Calculated properties

HfSiTaZrOx glass (Hf:Si:Ta:Zr = 52:27:11:10) / r²SCAN (remark: a learned potential made the glass) / static relative permittivity εr: 13.8
amorphous In91Ge9 oxide / r²SCAN with HSE06's shift (remark: a learned potential made the glass) / n(633 nm): 2.124
BMgZrOx glass (B:Mg:Zr = 70:22:8) / r²SCAN with HSE06's shift (remark: a learned potential made the glass) / computed Tauc-plot optical bandgap: 6.21 eV / n(633 nm): 1.599
SiBaAlPOx glass (Si:Ba:Al:P = 68:16:10:6) / r²SCAN with HSE06's shift (remark: a learned potential made the glass) / computed Tauc-plot optical bandgap: 6.73 eV / n(633 nm): 1.560
amorphous Ge39Si30Se31 / r²SCAN with HSE06's shift (remark: a learned potential made the glass; this method failed a lab check: Tauc gap, between like materials) / computed Tauc-plot optical bandgap: 0.810 eV
silicon phosphorus oxide glass (P/(Si+P) = 0.14) / r²SCAN with HSE06's shift (remark: a learned potential made the glass) / computed Tauc-plot optical bandgap: 7.85 eV / n(633 nm): 1.473
titanium zirconium niobium oxide glass (Zr/(Ti+Zr+Nb) = 0.16, Nb/(Ti+Zr+Nb) = 0.06) / r²SCAN (remark: a learned potential made the glass) / static relative permittivity εr: 32.4
Si-Al-Mg-B-O-N glass (cation ratio Si:Al:Mg:B = 33:28:23:16, N/(N+O) = 0.47) / r²SCAN with HSE06's shift (remark: a learned potential made the glass) / computed Tauc-plot optical bandgap: 4.90 eV / n(633 nm): 1.806
AlSiLaOx glass (Al:Si:La = 50:40:10) / a learned potential / density: 2.990 g cm⁻³ / atomic number density: 73.87 atoms/nm³ / average cation CN: 4.462
Si-Al-Zr-O-N glass (cation ratio Si:Al:Zr = 38:37:25, N/(N+O) = 0.33) / r²SCAN+rVV10 (remark: a learned potential made the glass) / density: 3.705 g cm⁻³ / modulus of elasticity: 148 GPa / mean coordination of the cations: 4.72 / average bond length: 1.896 angstrom / formation energy relative to the pure elements: -2.53 eV atom⁻¹
Ga–Ge–Se glass (19 at.% Ga, 28 at.% Ge and 53 at.% Se) / r²SCAN (remark: a learned potential made the glass) / static relative permittivity εr: 17.0
amorphous Si61Al24Y15 oxide / r²SCAN+rVV10 (remark: a learned potential made the glass) / density: 2.901 g cm⁻³ / modulus of elasticity: 78.1 GPa / mean coordination of the cations: 4.43 / average bond length: 1.818 angstrom / formation energy relative to the pure elements: -3.13 eV atom⁻¹
amorphous In40Sn23Zn23W14 oxide / r²SCAN+rVV10 (remark: a learned potential made the glass) / density: 6.541 g cm⁻³ / modulus of elasticity: 91.3 GPa / mean coordination of the cations: 5.36 / average bond length: 2.067 angstrom / formation energy relative to the pure elements: -1.83 eV atom⁻¹
As–Sb–Se glass (23 at.% As, 23 at.% Sb and 54 at.% Se) / r²SCAN with HSE06's shift (remark: a learned potential made the glass; this method failed a lab check: Tauc gap, between like materials) / computed Tauc-plot optical bandgap: 1.34 eV
Ge–As–Te–Se glass (18 at.% Ge, 41 at.% As, 27.5 at.% Te and 13.5 at.% Se) / r²SCAN+D3 (remark: a learned potential made the glass) / energy of formation (E_form): 0.0456 eV atom⁻¹
amorphous Hf59Si23Y18 oxynitride with 24% N / r²SCAN+rVV10 (remark: a learned potential made the glass) / density: 7.347 g cm⁻³ / modulus of elasticity: 133 GPa / mean coordination of the cations: 5.65 / average bond length: 2.091 angstrom / formation energy relative to the pure elements: -3.07 eV atom⁻¹
HfLaYBaOx glass (Hf:La:Y:Ba = 47:30:15:8) / r²SCAN with HSE06's shift (remark: a learned potential made the glass) / computed Tauc-plot optical bandgap: 5.40 eV / n(633 nm): 2.028
AlScSiOx glass (Al:Sc:Si = 55:35:10) / r²SCAN with HSE06's shift (remark: a learned potential made the glass) / computed Tauc-plot optical bandgap: 5.94 eV / n(633 nm): 1.789
(Zr₀.₉₃Hf₀.₀₇)O₂ glass / r²SCAN (remark: a learned potential made the glass) / static relative permittivity εr: 24.2
Ge–Te glass (37 at.% Ge and 63 at.% Te) / r²SCAN with HSE06's shift (remark: a learned potential made the glass) / n(1550 nm): 4.512
Hf-Al-O-N glass (cation ratio Hf:Al = 73:27, N/(N+O) = 0.16) / r²SCAN+rVV10 (remark: a learned potential made the glass) / density: 8.385 g cm⁻³ / modulus of elasticity: 159 GPa / mean coordination of the cations: 5.72 / average bond length: 2.057 angstrom / formation energy relative to the pure elements: -3.26 eV atom⁻¹
SiAlMgOx glass (Si:Al:Mg = 42:35:23) / HSE06 (remark: a learned potential made the glass) / computed band gap including tail states: 5.18 eV
Ge–Sb–Te–Se glass (22 at.% Ge, 22 at.% Sb, 32 at.% Te and 24 at.% Se) / r²SCAN+rVV10 (remark: a learned potential made the glass) / density: 5.305 g cm⁻³ / modulus of elasticity: 20.2 GPa / mean coordination: 2.77 / average bond length: 2.683 angstrom / formation energy relative to the pure elements: -0.0504 eV atom⁻¹
amorphous Ta35Hf30Bi29Zr6 oxide / r²SCAN+rVV10 (remark: a learned potential made the glass) / density: 8.573 g cm⁻³ / modulus of elasticity: 97.3 GPa / mean coordination of the cations: 6.07 / average bond length: 2.137 angstrom / formation energy relative to the pure elements: -2.88 eV atom⁻¹
hafnium silicon titanium oxide glass (Hf₀.₆₇Si₀.₂₇Ti₀.₀₆O₂) / r²SCAN with HSE06's shift (remark: a learned potential made the glass) / computed Tauc-plot optical bandgap: 4.61 eV / n(633 nm): 1.944
amorphous In38Sn33Mg15Zn14 oxide / r²SCAN (remark: a learned potential made the glass) / static relative permittivity εr: 14.0
amorphous Al59Sc41 oxide / r²SCAN (remark: a learned potential made the glass) / static relative permittivity εr: 13.1
Ge–Te–S glass (47 at.% Ge, 24 at.% Te and 29 at.% S) / r²SCAN+rVV10 (remark: a learned potential made the glass) / density: 4.513 g cm⁻³ / modulus of elasticity: 30.6 GPa / mean coordination: 2.91 / average bond length: 2.499 angstrom / formation energy relative to the pure elements: -0.0686 eV atom⁻¹
BiNbLaPbOx glass (Bi:Nb:La:Pb = 69:20:6:5) / r²SCAN+rVV10 (remark: a learned potential made the glass) / density: 7.784 g cm⁻³ / modulus of elasticity: 50.1 GPa / mean coordination of the cations: 5.39 / average bond length: 2.252 angstrom / formation energy relative to the pure elements: -1.88 eV atom⁻¹
SiBaZrOx glass (Si:Ba:Zr = 50:34:16) / r²SCAN with HSE06's shift (remark: a learned potential made the glass) / computed Tauc-plot optical bandgap: 5.80 eV / n(633 nm): 1.712
In-Sn-Ga-O glass (cation ratio In:Sn:Ga = 41:34:25) / r²SCAN+rVV10 (remark: a learned potential made the glass) / density: 6.434 g cm⁻³ / modulus of elasticity: 120 GPa / mean coordination of the cations: 5.49 / average bond length: 2.071 angstrom / formation energy relative to the pure elements: -1.82 eV atom⁻¹
amorphous Si73B27 oxynitride with 73% N / r²SCAN (remark: a learned potential made the glass) / static relative permittivity εr: 6.77